Simulation summary

| formula | space group | case | method | result |
|---|---|---|---|---|
| Si2 Ta1 Ti1 | P-6m2, hexagonal | under biaxial strain of -3.6% in the (010) plane | PBEsol | calculated bandgap 0.00 eV |
| Re1 S2 Te2 Zr1 | P-6m2, hexagonal | pressure: 1.5 GPa | rev-vdW-DF2 | volume per atom 21.9 Å³/atom |